We ran rev-vdW-DF2 on cyclo[CH(SiCl$_3$)CHCHCHCH] on Si-terminated C54 TiSi$_2$(111) and found that its adsorption-induced change in zero-point energy is 0.02 eV, its net adsorbate charge (Bader partitioning of the electron density) is -1.09 e, its work-function difference between the surface with and without the adsorbate, one adsorbate per 1.36 nm² is 0.04 eV and its highest harmonic wavenumber of the adsorbate is 3115 cm-1. We ran rev-vdW-DF2 on I2 adsorbed on Si-terminated IrSi(011) (axes b < a < c) (remark: some starts fell apart, so it may be short-lived) and found that its adsorption-induced change in zero-point energy is 0.01 eV, its net adsorbate charge (Bader partitioning of the electron density) is -0.32 e, its work-function difference between the surface with and without the adsorbate, one adsorbate per 1.57 nm² is 0.60 eV and its highest harmonic wavenumber of the adsorbate is 132 cm-1. When SiH4 adsorbed on Mo(111) is calculated with rev-vdW-DF2 (remark: some starts fell apart, so it may be short-lived), the adsorption-induced change in zero-point energy is -0.04 eV, the net adsorbate charge (Bader partitioning of the electron density) is -0.66 e, the work-function difference between the surface with and without the adsorbate, one adsorbate per 1.2 nm² is 0.30 eV and the highest harmonic wavenumber of the adsorbate is 2082 cm-1. We ran rev-vdW-DF2 on SiF$_2$ on Co/Si-terminated CoSi$_2$(110) and found that its adsorption-induced change in zero-point energy is 0.06 eV, its net adsorbate charge (Bader partitioning of the electron density) is 0.08 e, its work-function difference between the surface with and without the adsorbate, one adsorbate per 1.21 nm² is 0.28 eV and its highest harmonic wavenumber of the adsorbate is 857 cm-1. We ran rev-vdW-DF2 on Al(N(CH3)2)2(Me-amd) adsorbed on Al-terminated RuAl(100) (Me-amd: N,N'-dimethylacetamidinate) and found that its adsorption-induced change in zero-point energy is 0.13 eV, its net adsorbate charge (Bader partitioning of the electron density) is -0.65 e, its work-function difference between the surface with and without the adsorbate, one adsorbate per 1.61 nm² is -0.93 eV and its highest harmonic wavenumber of the adsorbate is 3054 cm-1. When atomic F adsorbed on Cu(111) is calculated with rev-vdW-DF2, the adsorption-induced change in zero-point energy is 0.04 eV, the net adsorbate charge (Bader partitioning of the electron density) is -0.69 e, the work-function difference between the surface with and without the adsorbate, one adsorbate per 0.9 nm² is 0.20 eV and the highest harmonic wavenumber of the adsorbate is 308 cm-1. We ran rev-vdW-DF2 on AlH$_2$(N(CH$_3$)$_2$) on Al$_3$Ti(110), Al termination (remark: some starts fell apart, so it may be short-lived) and found that its adsorption-induced change in zero-point energy is 0.03 eV, its net adsorbate charge (Bader partitioning of the electron density) is -0.97 e, its work-function difference between the surface with and without the adsorbate, one adsorbate per 1.4 nm² is -0.18 eV and its highest harmonic wavenumber of the adsorbate is 2995 cm-1. We ran rev-vdW-DF2 on adsorbed SiF$_3$N(CH$_3$)$_2$ on Si-terminated Mo$_3$Si(110) and found that its adsorption-induced change in zero-point energy is 0.02 eV, its net adsorbate charge (Bader partitioning of the electron density) is -0.02 e, its work-function difference between the surface with and without the adsorbate, one adsorbate per 1.35 nm² is -0.48 eV and its highest harmonic wavenumber of the adsorbate is 3022 cm-1.